With DFT (PBEsol), we obtain for Zn3SnO (space group Pm-3m) (remark: without LO-TO splitting) a maximum zone-center phonon frequency (no LO-TO splitting) of 257 1/cm.
With r2SCAN meta-GGA, we obtain for Ca6ZrSe8 (space group Fm-3m) (+2.4% biaxial strain parallel to (111)) (remark: without LO-TO splitting) a maximum zone-center phonon frequency (no LO-TO splitting) of 255 1/cm.
With PET-MAD-S 1.6 (machine-learned potential), we obtain for Na2CdSbH (space group P4/mmm) (remark: without LO-TO splitting) a maximum zone-center phonon frequency (no LO-TO splitting) of 868 1/cm.
With PET-OMat-S+D3(BJ) (machine-learned potential), we obtain for PtSSe (space group C2/m) (+2.4% biaxial strain in the (100) plane) (remark: without LO-TO splitting) a maximum zone-center phonon frequency (no LO-TO splitting) of 316 1/cm.
Calculations on cubic Laves phase YbCo2 (+1% biaxial strain parallel to (001)) with r2SCAN meta-GGA (remark: without LO-TO splitting) yield a maximum zone-center phonon frequency (no LO-TO splitting) of 264 1/cm.
Calculations on ordered TiSi0.5Ge0.5 (space group Amm2) with DFT (PBEsol) (remark: without LO-TO splitting) yield a maximum zone-center phonon frequency (no LO-TO splitting) of 398 1/cm.
With DFT (PBEsol), we obtain for VPd3Se4 (space group P-43m) (remark: without LO-TO splitting) a maximum zone-center phonon frequency (no LO-TO splitting) of 318 1/cm.
With r2SCAN meta-GGA, we obtain for Mo3Ni (space group Pm-3n) (constrained to the Ta3Ni lattice) (remark: without LO-TO splitting) a maximum zone-center phonon frequency (no LO-TO splitting) of 177 1/cm.
Calculations on LaIrAs (space group I4_1md) (+2% biaxial strain parallel to (100)) with r2SCAN meta-GGA (remark: without LO-TO splitting) yield a maximum zone-center phonon frequency (no LO-TO splitting) of 234 1/cm.
With DFT (PBEsol), we obtain for BaCdIn3 (space group I-4m2) (+2% [100] uniaxial strain) (remark: without LO-TO splitting) a maximum zone-center phonon frequency (no LO-TO splitting) of 160 1/cm.
With DFT (PBEsol), we obtain for Pb4SSe2Te (space group P4/mmm) (remark: without LO-TO splitting) a maximum zone-center phonon frequency (no LO-TO splitting) of 182 1/cm.
Calculations on Cs2Mg2PBi (space group P4mm) with r2SCAN meta-GGA (remark: without LO-TO splitting) yield a maximum zone-center phonon frequency (no LO-TO splitting) of 286 1/cm.
Calculations on TaCu2In (space group Fm-3m) (+2% biaxial strain parallel to (110)) with r2SCAN meta-GGA (remark: without LO-TO splitting) yield a maximum zone-center phonon frequency (no LO-TO splitting) of 188 1/cm.
With DFT (PBEsol), we obtain for Sc2TeSe3 (space group P1) (remark: without LO-TO splitting) a maximum zone-center phonon frequency (no LO-TO splitting) of 280 1/cm.
With PET-OMat-S (machine-learned potential), we obtain for VPtGe (space group P2_1/m) (+3% biaxial strain parallel to (100)) (remark: without LO-TO splitting) a maximum zone-center phonon frequency (no LO-TO splitting) of 270 1/cm.
Calculations on ZrTiNbAu (space group P4mm) with PET-OMat-S (machine-learned potential) (remark: without LO-TO splitting) yield a maximum zone-center phonon frequency (no LO-TO splitting) of 244 1/cm.